First-principles data

DFT-HSE06 predicts that BiIMg4Se2 (space group I-4, No. 82) has a calculated energy gap of 1.94 eV.